Simulation summary

- the reaction Ni(CH3NC(CH3)NCH2)(Me-amd)* → Ni(Me-amd)* + CH3NC(CH3)NCH2* on Ni/Si-terminated NiSi(111), Me-amd: N,N'-dimethylacetamidinate: rev-vdW-DF2 (remark: this method puts whole depositions too far uphill) reaction energy (each species adsorbed separately) -0.33 eV
- reaction Ti(Cp)* → Ti* + (Cp)* on Si-terminated C49-TiSi2(021) (axes a < c < b): RPBE//rev-vdW-DF2 (remark: this method puts whole depositions too far uphill) reaction energy (each species adsorbed separately) 2.16 eV
- Al(CH3)F* → Al(CH3)* + F* on Rh(211): optB88-vdW//rev-vdW-DF2 (remark: this method puts whole depositions too far uphill) reaction energy (each species adsorbed separately) 0.39 eV
- reaction H2* → 2 H* on Ru(0001) precovered with 1.3 PhEt per nm², 1.59 nm² cell, PhEt: ethylbenzene: r2SCAN+rVV10//rev-vdW-DF2 (remark: not checked against measurements) reaction energy (each species adsorbed separately) -0.73 eV
- (2×1)-reconstructed Si0.5Ge0.5(100) with each dimer atom capped by one Cl, reaction BCl3 → BCl2* + Cl* (with further changes of bonds, opening one of the surface's Si-Ge bonds), 1.22 nm² of surface per supercell: HSE06-D3(BJ)//r2SCAN+rVV10 (remark: not checked against measurements; one random arrangement of the alloy; other bonds change too) reaction energy (from the separated reactants to the adsorbed products) 0.86 eV
- Si(100)-(2×1), with one H on each dimer atom, reaction MoO2Cl2 → MoOCl2* + O*, 1.18 nm² cell: optB88-vdW//r2SCAN+rVV10 (remark: not checked against measurements; the path was followed in a higher electronic state) reaction energy (from the separated reactants to the adsorbed products, with the surface annealed) -0.83 eV
- Mo(110) with 0.9 F per nm² on its terrace, etch step *MoF4 + *F → MoF5(g) (the Mo is an adatom, and takes F from the terrace), 1.12 nm² cell: RPBE//r2SCAN+rVV10 (remark: not checked against measurements) reaction energy (to the adsorbed products, before desorption) 1.10 eV, reaction energy (to the adsorbed product in its lowest form found) 0.46 eV
- SiO2(101) surface (α-cristobalite) bearing 4.9 OH/nm² as single silanols, reaction O-SiH2(NEt2)* + O → O-SiH(NEt2)* + OH (hydrogen abstraction by a radical; following O-H* + SiH2(NEt2)2 → O-SiH2(NEt2)* + HNEt2; the grafted Si is bonded to one O of the surface), slab model with a 1.63 nm² lateral cell: ωB97M-V//r2SCAN+rVV10 (remark: not checked against measurements; the path was followed in a higher electronic state) reaction energy (from the separated reactants to the adsorbed products, before desorption) -6.50 eV, desorption energy of the gaseous product 6.21 eV
- NH2/NH-terminated amorphous Si3N4 (4.3 NH2/nm², 4.3 NH/nm²), reaction [C5H7O2]* + Hf(NO3)4 → NO3* + [C5H7O2]Hf(NO3)3 at a full inhibitor layer of acetylacetone (enol) (bound by Hacac + NH2* → C5H7O2* + NH3; 3.4 per nm²), less one molecule per cell,, 1.16 nm² of surface per supercell: HSE06-D3(BJ)//r2SCAN+rVV10 (remark: not checked against measurements; its edge-sharing tetrahedra may be unusually reactive; one patch of a glass that a learned potential made; the slab has a lower form) reaction energy (from the separated reactants to the adsorbed products) -1.30 eV
- CH2NH2* → CH2NH* + H* on Ir(111): RPBE//rev-vdW-DF2 (remark: not checked against measurements) reaction energy (each species adsorbed separately) 0.27 eV
- amorphous HfO2 with 6.7 OH/nm², reaction O-H* + Hf(NEtMe)4 → O-Hf(NEtMe)3* + HNEtMe (Hf(NEtMe)4 = tetrakis(ethylmethylamido)hafnium) at a full inhibitor layer of aniline (bound by aniline + OH* → C6H6N* + H2O; 4.2 per nm²), 1.19 nm² of surface per supercell: ωB97M-V//r2SCAN+rVV10 (remark: not checked against measurements; a surface atom is drawn up, over an unknown barrier; one patch of a glass that a learned potential made) reaction energy (from the separated reactants to the adsorbed products) -0.24 eV, reaction energy (from the separated reactants to the separated products) 0.45 eV
- elementary step IrF2* + H* → IrF* + HF* on Al/Ir-terminated IrAl(110): optB88-vdW//rev-vdW-DF2 (remark: this method puts whole depositions too far uphill) reaction energy (each species adsorbed separately) 0.59 eV